DFT results

Q: What does r²SCAN+rVV10 give for Se49As28Ga12Ge11 glass (remark: a learned potential made the glass)?
A: The phonon heat capacity C_v(100 K) in the harmonic approximation is 0.222 J g⁻¹ K⁻¹, the phonon heat capacity C_v(150 K) in the harmonic approximation is 0.269 J g⁻¹ K⁻¹, the phonon heat capacity C_v(200 K) in the harmonic approximation is 0.291 J g⁻¹ K⁻¹, the phonon heat capacity C_v(250 K) in the harmonic approximation is 0.303 J g⁻¹ K⁻¹, the phonon heat capacity C_v(300 K) in the harmonic approximation is 0.311 J g⁻¹ K⁻¹ and the phonon heat capacity C_v(400 K) in the harmonic approximation is 0.318 J g⁻¹ K⁻¹.

Task: estimate the r²SCAN+rVV10 result for Se56Sb26Ge18 glass (remark: a learned potential made the glass).
Answer: phonon heat capacity C_v(500 K) in the harmonic approximation 0.276 J g⁻¹ K⁻¹ and phonon heat capacity C_v(600 K) in the harmonic approximation 0.277 J g⁻¹ K⁻¹

Task: estimate the r²SCAN+rVV10 result for amorphous Hf46Al25Zr17Si12 oxide (remark: a learned potential made the glass).
Answer: phonon heat capacity C_v(500 K) in the harmonic approximation 0.451 J g⁻¹ K⁻¹ and phonon heat capacity C_v(600 K) in the harmonic approximation 0.469 J g⁻¹ K⁻¹

Task: estimate the r²SCAN+rVV10 result for In0.46Ga0.37Sn0.17O1.585 glass (remark: a learned potential made the glass).
Answer: phonon heat capacity C_v(500 K) in the harmonic approximation 0.467 J g⁻¹ K⁻¹ and phonon heat capacity C_v(600 K) in the harmonic approximation 0.481 J g⁻¹ K⁻¹